Calculated properties

With r2SCAN, we obtain for LaNiBi2 (P4/nmm) a total magnetic moment per atom of 0.0 Bohr magnetons per atom.
With r2SCAN, we obtain for Ce2N2Pb (I4/mmm, #139) a total magnetic moment per atom of 0.0 Bohr magnetons per atom.